DFT results

GGA-PBEsol run on PbSnSSe in R3m finished: elastic constant C44 = 50.84 GPa, Poisson's ratio (Hill average) = 0.264, longitudinal speed of sound in a polycrystal = 3.791 km/s, transverse speed of sound in a polycrystal = 2.147 km/s, elastic Debye temperature = 239.9 K
rVV10 run on 1T-ZrS2 in P-3m1 finished: elastic constant C44 = 9.81 GPa, Poisson's ratio (Hill average) = 0.241
r2SCAN meta-GGA run on AlLiS2 in No. 122 finished: elastic constant C44 = 38.05 GPa, Poisson's ratio (Hill average) = 0.290, longitudinal speed of sound in a polycrystal = 6.314 km/s, transverse speed of sound in a polycrystal = 3.436 km/s, elastic Debye temperature = 421.2 K
PET-OMat-S (machine-learned potential) run on TaMgGe in No. 129 finished: elastic constant C44 = 50.41 GPa, Poisson's ratio (Hill average) = 0.353